Calculated properties

Formula, Symmetry, Case, Functional, Remark, Result
"hydroxylated wurtzite ZnO(0001) with 5.6 nm⁻² bridging OH, dosed to an adsorbed HCl coverage of 0.9 nm⁻²", -, "removal of one surface atom as H2O(g), simulation cell with a 1.08 nm² cross-section parallel to the surface", RPBE//r²SCAN+rVV10, "not checked against measurements; a rebuilt layer, which a real surface needn't reach; an upper bound; the polar slab has an unscreened field", "removal energy (at the easiest site found, with any ligands taken from the surface) 0.83 eV"
amorphous Si3N4 surface with 4.3 NH2 nm⁻² and 4.3 NH nm⁻², -, "reaction BuSH → SBu* + H* (by S-H scission, opening one of the surface's Si-N bonds; BuSH = butanethiol), cell footprint 1.16 nm²", rev-vdW-DF2//r²SCAN+rVV10, r2SCAN+rVV10 missed its lab check on barriers; its edge-sharing tetrahedra may be unusually reactive; one patch of a glass that a learned potential made; the slab has a lower form, activation barrier (from the adsorbed state) 0.71 eV; transition-state energy (relative to the separated reactants) 0.00 eV
CH3NH* fragmentation step giving CH3* + NH* on an Co(0001) slab, -, -, rev-vdW-DF2, -, C-N distance in the transition state (breaking bond) 1.92 Å; magnitude of the transition state's imaginary frequency (rigid slab) 575 cm-1; net Bader charge on the adsorbate in the transition state -0.55 e; zero-point correction to the forward barrier -0.11 eV
"SiFCH3* → CH3* + SiF* on Si-terminated RhSi(011) (MnP-type, b < a < c)", -, -, optB88-vdW//rev-vdW-DF2, not checked against measurements, reaction energy (each species adsorbed separately) 0.13 eV
hydroxyl-covered anatase TiO2(001) with a terminal OH density of 4.7 × 10¹⁴ cm⁻², -, "surface O atom (bonded to Ti; accepting an H bond from N, accepting 2 H bonds from O; 0.3 Å below the adsorbate-free surface's top heavy atom) beside reacted SiMe3(NMe2) (turned into C5H16NSi (with H from the slab, with no bond to the surface)), surface coverage 0.78 nm⁻²", r²SCAN+rVV10, the real surface's full reconstruction is left out; other products may be lower, bond length O-Ti 1.72 Å; shortest hydrogen-bond length from H to its acceptor (accepted from O) 1.54 Å; hydrogen-bond length from H to its acceptor (accepted from N) 1.57 Å
HN(CH3)2 adsorbed on Si-terminated ZrSi2(021) (axes c < a < b), -, -, r²SCAN+rVV10//rev-vdW-DF2, the same calculation in rev-vdW-DF2 missed its lab check on binding energies, harmonic free energy of adsorption at 10 Pa (200 °C) 0.11 eV; harmonic free energy of adsorption at 10 Pa (300 °C) 0.37 eV; harmonic free energy of adsorption at 10 Pa (400 °C) 0.62 eV
clean Mo(110) surface, -, "surface Mo atom (bonded to 10 Mo, and to O and S of the adsorbate; 0.1 Å above the adsorbate-free surface's top heavy atom) beside reacted MeSO3H (split into CH3OS (on Mo), O (on Mo) and OH (on Mo)), surface coverage 0.89 nm⁻²", r²SCAN ΔSCF on r²SCAN+rVV10 geometries, "its lab check passed, but had no case like this; other products may be lower", "core-level Mo 3d5/2 binding energy (from the Fermi level, calibrated to one measured line) 227.94 eV; core-level Mo 3d5/2 binding-energy shift (relative to the substrate's own line) 0.04 eV; initial-state part of the Mo 3d5/2 shift (relative to the substrate's own line) 0.15 eV; final-state (screening) part of the Mo 3d5/2 shift (relative to the substrate's own line) -0.11 eV"
non-crystalline In-Ga oxide of metal composition In:Ga = 3:1, -, "O atom (neighbours In at 2.12 Å (which has 5 O), In at 2.14 Å (5 O), In at 2.16 Å (6 O), In at 2.34 Å (7 O)), quenched structure 1, no defects, broadening of 1 eV, energy axis shifted so the ZnO peak matches experiment", LAK with a full core hole on r²SCAN geometries, not checked against measurements; a learned potential made the glass, peak cross-section of the O K-edge absorption (1st of 4 peaks) 0.84 Mb; peak cross-section of the O K-edge absorption (2nd of 4 peaks) 0.77 Mb; peak cross-section of the O K-edge absorption (3rd of 4 peaks) 0.79 Mb; peak cross-section of the O K-edge absorption (4th of 4 peaks) 0.34 Mb
monoclinic HfO2, "P21/c, #14", "oxygen divacancy, charge -3, spin 1/2, on the O site with 4 Hf at a mean 2.20 Å and the O site with 4 Hf at a mean 2.20 Å, about Ci symmetry, nucleus: O with 3 Hf at 2.03 to 2.15 Å, 3.58 Å from the atom with the most spin, mean of 2 alike", r²SCAN on HSE06 geometries, -, quadrupole coupling eQVzz/h of ¹⁷O -0.68 MHz; net spin on the atom (in its Voronoi cell) 0.013 electrons
layered hexagonal (held flat) AlN with Zn on 4.17% of the cation sites and Si on 4.17% of the cation sites, -, "stress-free, one quasi-random Al44Zn2Si2N48 cell", r²SCAN+rVV10, -, effective coordination number of N 4.6; mean bond length of N 1.940 Å
perovskite NaTaO3, -, "(001) film at -3% biaxial strain, space group Pna21, pseudocubic axes a ≤ b, single domain at 0 K and fixed strain", PBEsol, "the same calculation in r2SCAN+rVV10 missed its lab check; seems to include a switch that may be irreversible; the cell is polar, so this may be a frozen ferroelectric's response; r2SCAN+rVV10 missed a lab check of how strain shifts anatase's soft mode; the soft mode is very sensitive to the pseudopotentials", "polarization induced by 1 MV/cm (normal to the film, in the softer sense) 43.36 μC/cm²; energy density stored at 1 MV/cm (normal to the film, in the softer sense) 2.85 J/cm³"
non-crystalline InGaZnO4 formed by cooling at 3 kelvin per picosecond, -, "O atom (bonded to 2 In and 1 Zn; 3.73 Å from the defect) at interstitial H (charge -1; as a hydroxyl; nearest metals Zn at 2.3 Å, Zn at 2.6 Å, Zn at 2.6 Å, In at 2.7 Å and Zn at 2.9 Å)", LAK on r²SCAN geometries, "such values missed their lab check; a learned potential made the glass; metals trap two of the electrons, and in HSE06 such forms are almost never as stable as charge +1; includes a lasting rearrangement of the glass", quadrupole coupling C_Q of ¹⁷O 4.36 MHz
LiRuIn2, Fm-3m, r2SCAN structure, LAK, -, ballistic conductance per area (across the (001) plane) 0.765 ×10¹⁵ S/m²; ballistic conductance per area (across the (110) plane) 0.757 ×10¹⁵ S/m²; ballistic conductance per area (across the (111) plane) 0.745 ×10¹⁵ S/m²
CH2C(O)CHCHCHC on the (211) surface of rhodium, -, -, r²SCAN+rVV10//rev-vdW-DF2, the same calculation in rev-vdW-DF2 missed its lab check; the slab's lower magnetic state isn't used, "formation energy (against CH4(g), H2O(g) and H2(g)) 5.57 eV"
monoclinic ZrO2, "P21/c, #14", "H in an interstitial position paired with an O interstitial, global-minimum configuration found for each charge state", DD-r²SCAN, not checked against measurements, transition level above valence band (+1/-1) 2.40 eV; pressure coefficient of the transition level's height above the valence band (+1/-1) 11 meV/GPa; pressure coefficient of the transition level's depth below the conduction band (+1/-1) -9 meV/GPa
rock salt GaN with Mg on 4.17% of the cation sites and Nb on 2.08% of the cation sites, -, "stress-free, one quasi-random Ga45Mg2NbN48 cell", r²SCAN+rVV10, -, effective coordination number of Ga 6.0; mean bond length of Ga 2.106 Å; effective coordination number of Nb 6.0; mean bond length of Nb 2.097 Å; effective coordination number of Mg 6.0; mean bond length of Mg 2.186 Å
(110) surface of ZnF2, -, "reaction Zn* + 2 F* + 2 SiI4(g) → Zn vacancy + ZnI2(g) + 2 SiFI3(g) at a top Zn atom (originally bonded to 5 F), simulation cell with a 1.65 nm² cross-section parallel to the surface", r²SCAN+rVV10, this method missed its lab check on which materials etch, overall reaction energy per atom removed 1.05 eV
(101) face of α-cristobalite (SiO2) bearing 4.9 single silanols (≡Si–OH) per square nanometre, -, "reaction O-SiH2(NEt2)* + H → O-SiH2(NEtCHMe)* + H2 (hydrogen abstraction by a radical; following O-H* + SiH2(NEt2)2 → O-SiH2(NEt2)* + HNEt2; the grafted Si is bonded to one O of the surface), calculated in a cell of 1.63 square nanometers", transition-state theory on RPBE//r²SCAN+rVV10, not checked against measurements, "log10 of the rate of crossing the barrier in s⁻¹ (from the gas at 1 Torr, per free site, 100 °C) 5.2; log10 of the rate of crossing the barrier in s⁻¹ (from the gas at 1 Torr, per free site, 200 °C) 5.2; log10 of the rate of crossing the barrier in s⁻¹ (from the gas at 1 Torr, per free site, 300 °C) 5.2; log10 of the rate of crossing the barrier in s⁻¹ (from the gas at 1 Torr, per free site, 400 °C) 5.2"
α-Ti, P63/mmc, -, TASK, not checked against measurements; the lattice has imaginary phonons at 295 K in one or more functionals, Fermi surface area summed over both spins 24.8 Å⁻²; mean Fermi velocity 4.06 ×10⁵ m/s; density of states at the Fermi level 0.688 states/(eV atom)
C, "Fd-3m, #227", "decohesion between adjacent (111) planes, bulk interplanar distance at the cut d = 1.54 Å", r²SCAN+rVV10 on r²SCAN geometries, not checked against measurements, "relaxed work of separation (both faces together, in the 1×1 cell) 10.59 J/m²; rigid work of separation (both faces together, unrelaxed) 12.14 J/m²; peak traction (in rigid separation, estimated at r2SCAN's peak opening) 108.1 GPa"
ion-pair production in the gas phase (e + OCH3 → CH3⁺ + O⁻ + e), -, parent molecule: methoxy radical, CCSD(T)//ωB97X-D3(BJ), not checked against measurements, thermochemical threshold energy at 0 K 12.18 eV
bare Ru(0001), -, "AlCl3 adsorbed, 1.01 nm² cell", rev-vdW-DF2//r²SCAN+rVV10, this method missed its lab check on desorption, molecular adsorption energy (negative if bound) -2.29 eV
gas-phase reaction Ta(NEt)(OEt)3 → Ta(NEt)(OEt)2 + OEt, -, -, a collision-limit estimate on ωB97M-V//PBE0-D3(BJ), not checked against measurements, log10 of an upper bound on the high-pressure rate constant in s⁻¹ (200 °C) -30.6; log10 of an upper bound on the high-pressure rate constant in s⁻¹ (300 °C) -21.6; log10 of an upper bound on the high-pressure rate constant in s⁻¹ (400 °C) -15.3
SiCl2OH* ⟶ SiCl2* + OH* dissociation on the mixed Ru/Si-terminated (110) facet of RuSi (CsCl type), -, -, harmonic transition-state theory on optB88-vdW//rev-vdW-DF2, the same calculation in rev-vdW-DF2 missed its lab check on barriers, "log10 of the forward rate constant in s⁻¹ (200 °C) 3.1; log10 of the forward rate constant in s⁻¹ (300 °C) 4.8; log10 of the forward rate constant in s⁻¹ (400 °C) 6.0; log10 of the backward rate constant in s⁻¹ (300 °C, per site at unit coverages) 10.2"